DFT results

The initial uptake of bis(ethylcyclopentadienyl)ruthenium after the inhibitor butylphosphonic acid (100 Pa; a layer with a one-molecule gap in each cell wherever it stays, which leaves SiOCH with none) on clean Ru(0001) vs. methylated amorphous SiO2 as a proxy for SiOCH, with Si-CH3 and OH densities of 2.8 and 1.4 nm⁻² (at 10 Pa precursor) was studied in transition-state theory on r2SCAN+rVV10 (no better than guessing on published processes) (remark: this method missed its lab check on sticking probabilities; first steps on ideal surfaces, not a film's selectivity; one patch of a glass that a learned potential made; the slab may have a lower form; this approach missed its lab check on selectivity; uptake on Ru(0001) is rough; uptake on SiOCH may be too high), where its log10 of the Ru(0001)/SiOCH uptake rate ratio at 250 °C equals 1.6.